Simulation summary

hybrid DFT (HSE06) run on CrSc3Mg2S8 (R-3m, rhombohedral) finished: calculated smallest direct gap = 2.79 eV
PET-OMat corrected by r²SCAN, by heating in classical dynamics run on FeErF6 (Fm-3m, cubic) finished: T_s (first symmetry-changing transition of the MD-averaged structure, DFT-corrected ML potential) = 225 K
DFT (r2SCAN) run on SnGaV4C2 (P-6m2, hexagonal) finished: bulk modulus = 165 GPa
diffusion Monte Carlo on cohesion (with LDA's fixed nodes, against r²SCAN) run on Ba2SeO5 (Fmm2, orthorhombic) finished: DMC correction to the cohesive energy = -0.11 eV per atom
DFT (r2SCAN) run on AlAu2Pr (Pnma, orthorhombic) finished: bulk modulus = 94 GPa
DFT (r2SCAN) run on Pd3CaSi2 (C2/m, monoclinic) finished: calculated density = 6.85 g/cm³, formation energy ΔE_cp relative to the most competing phases = 25 meV/atom, energy of cohesion = 4.74 eV per atom, total DOS at the Fermi energy = 0.40 per eV per atom
derived from DFT (r²SCAN) run on Ti3O3N2 (Cmcm, orthorhombic) finished: E_g (r2SCAN starting point of G0W0) = 1.90 eV
DFT (r2SCAN) run on GaFe4Mn (P-3m1, trigonal), (10-13) face finished: surface formation energy = 2.2 J/m2
hybrid DFT (HSE06) run on TeBr (C2/m, monoclinic) finished: calculated smallest direct gap = 1.47 eV
DFT (r2SCAN) run on Pd5FeAs (P4/mmm, tetragonal), (001) face finished: surface formation energy = 1.3 J/m2
DFT (r2SCAN) run on CdCN2 (R-3m, rhombohedral) finished: formation enthalpy = 0.0 eV per atom
DFT (r2SCAN) run on ZnIr2Ta (I4/mmm, tetragonal), (213) face finished: work function = 4.7 eV